DFT results

Calculations on neutral Sc_Ba (site 1 of 2) in Ba3Sc2TaO9 (#164) (30-atom cell, from the pure elements) with hybrid DFT (HSE06) (remark: doubtful: it includes the strain energy of another functional's geometry) yield a formation energy of -2.90 eV.
With optPBE-vdW, we obtain for the (110) surface of ZrAu2Al (Fm-3m) (9.3 Å film) a density of states within about 0.2 eV of the Fermi level of 0.677 states/eV per atom.
With DFT (r2SCAN), we obtain for a (110) slab of Sc3ZnAl2 (#123) (4.6 Å film) (remark: doubtful: the cells may differ in a second way, such as a distortion that only some of them made, so their differences needn't come from the stated change) a work function of 3.37 eV.
With DFT (r2SCAN), we obtain for a neutral Cu vacancy in Y2AuCuSi2 (P-6m2) (24-atom cell) a mean outward shift of the defect site's first shell of neighbours of 0.027 Å and a largest shift of a host atom of 0.050 Å.
With hybrid DFT (HSE06), we obtain for Sn3O4 (#55) a calculated band gap of 1.54 eV. Experiment gives Sn3O4 (phase not stated) an optical gap of 2.62 eV (hydrothermally grown microspheres).
Calculations on Ta4TiNb4 (#69) with PET-MAD-S 1.6 (machine-learned potential) yield a transverse speed of sound in a polycrystal of 1.252 km/s and an elastic Debye temperature of 161.3 K.
Calculations on Ga5P2As2Sb (C2) with DFT (LDA) yield a hole mass (harmonic mean over directions) of 0.115 m_e.
Calculations on the (110) surface of BaCaCdPAs (Cmc21) (12.7 Å film) with hybrid DFT (HSE06) yield a calculated band gap of 1.41 eV.
With hybrid DFT (HSE06), we obtain for Y6SiTe3S2 (#12) a calculated band gap of 0.00 eV.
Calculations on the (110) surface of TaTcIrAl (F-43m) (10.9 Å film) with hybrid DFT (HSE06) (remark: doubtful: it includes the strain energy of another functional's geometry) yield a surface energy of 3.16 J/m².
With DFT-PBEsol, we obtain for a neutral Ti vacancy (next to 6 Al, 2 Cu and 4 Ti) in Ti6CuAl5 (Cmmm) (36-atom cell, from the pure elements) a formation energy of 2.11 eV.
With HSEsol, we obtain for a (100) slab of TiTaCu (#129) (8.0 Å film) a density of states within about 0.2 eV of the Fermi level of 0.658 states/eV per atom.
With DFT (r2SCAN), we obtain for neutral Cr_i in CrAlSe3 (#36) (30-atom cell) a net spin moment of the cell of 24 μB and a largest spin moment on one atom of 3.846 μB.
With MS1, we obtain for neutral In_Sb (site 3 of 7) in InGa6Sb7 (#160) (42-atom cell) a calculated gap between filled and empty levels of 0.000 eV.
With DFT (r2SCAN), we obtain for MgPtAgGa (#216) a density of states within about 0.2 eV of the Fermi level of 0.287 states/eV per atom and a mean Fermi velocity of 11.41 10⁵ m/s.
Calculations on B7N5P2 (#160) with HSE12s yield a density of states within about 0.4 eV of the Fermi level of 0.035 states/eV per atom.
With DFT (LDA), we obtain for Ag4Cu4PO5 (#5) (close pair) a density of states within about 0.4 eV of the Fermi level of 0.327 states/eV per atom, a net spin moment of the cell of 0.000 μB and a largest spin moment on one atom of 0.000 μB.
Calculations on a (110) slab of Nb5V (#12) (12.2 Å film) with HISS+SOC yield a density of states within about 0.2 eV of the Fermi level of 0.896 states/eV per atom.
With r2SCAN+D3(BJ), we obtain for a two-dimensional (2D) nanosheet of LaH2I (#164) (1 layer) (remark: doubtful: two programs disagree under rVV10) a hole mass (harmonic mean over directions) of 2.575 m_e.
With SCAN+rVV10, we obtain for a (0001) slab of CaPd3Au2 (#166) (21.0 Å film) a calculated band gap of 0.00 eV.
With r2SCAN+D3(BJ), we obtain for Sb_Se (site 2 of 3) in Hg6SSe5 (#5) (1 in 15) a lattice constant a of 7.480 Å, a lattice constant b of 4.314 Å, a lattice constant c of 19.56 Å, a mean distance from the doped site to its 2 nearest neighbours of 2.670 Å and a change in volume per atom of 0.787 %.
Calculations on a (010) slab of InAlPAs (#8) (4.1 Å film) with DFT (r2SCAN) yield an ionization potential of 5.79 eV.
Calculations on neutral V_Ba in Ba2Ag3ZnAl4 (#115) (40-atom cell) with hybrid DFT (HSE06) yield a density of states within about 0.4 eV of the Fermi level of 0.499 states/eV per atom.
With DFT (LDA), we obtain for a (010) slab of Ag2TeS2Se (#36) (8.4 Å film) (remark: doubtful: it includes the strain energy of another functional's geometry) a surface energy of 0.13 J/m².